Calculated properties

CrN in P-6m2 (+3.38% shear strain between [1-100] and [11-20]) was studied in LAK, where its density of states N(E) averaged over approximately E_F ± 0.2 eV equals 0.736 states/eV per atom, its ⟨v_F⟩ equals 3.226 10⁵ m/s, its strain-induced change in total energy equals 7.439 meV/atom and its τ_shear equals 8.612 GPa.